Simulation summary

r²SCAN run on Ga₃La₄Si (Pmm2, #25) finished: d ln M/d ln V = 0.54, bulk modulus under hydrostatic loading = 53.0 GPa
r²SCAN run on CoCrV₄ (P4/mmm, #123) finished: d ln M/d ln V = 6.45, bulk modulus under hydrostatic loading = 168 GPa